diniobium pentoxide (Nb2O5) (space group No. 55), +0.5% uniaxial strain along [010]
functional: WC
theoretical band gap: 2.5 eV
measured: unstrained Nb2O5 (phase not stated): band gap 3.49 eV

GeSi2 (space group No. 156), +2% uniaxial strain along [0001], other dimensions held
functional: GW (G0W0@PBE)
theoretical band gap: 0.9 eV

Sb7Sn (space group No. 160), +1% uniaxial strain along [11-20]
functional: LDA
theoretical band gap: 0.0 eV

NbO5Ta (space group No. 10), -1% biaxial strain in the (100) plane
functional: PBEsol
theoretical band gap: 2.7 eV